DFT results

Q: What does r2SCAN meta-GGA give for LiGaGe (P63mc)?
A: The shear modulus is 48 GPa and the Young's modulus is 114 GPa.

Q: What does DFT (PBE) give for InCu2Gd (No. 225)?
A: The shear modulus is 34.6 GPa and the Young's modulus is 91 GPa.